DFT results

Crystal, Case, Functional, Si-O distance (bond to the leaving group) [Å]
the second intermediate in the aqueous cleavage of the Si-O bond of SiF3-OSiH3 (a cluster model of SiO2) by F⁻, "3 further explicit waters, etchant at 1 mol/L, associative path; at this point: adduct", B3LYP-D4/C-PCM, 1.738
second intermediate in the aqueous cleavage of the Si-O bond of Si(OH)2F-OSi(OH)3 (a cluster model of SiO2) by water, "3 further explicit waters, in pure water, associative path; at this point: adduct", B3LYP-D4/C-PCM, 1.705